Simulation summary

With PBE, we obtain for AgCu5Sb2 (Amm2) (+1% biaxial strain parallel to (001)) a volume of 16.3 Å³/atom.

With PBEsol, we obtain for Al2GeSiO7 (Cm) a volume of 10.6 Å³/atom.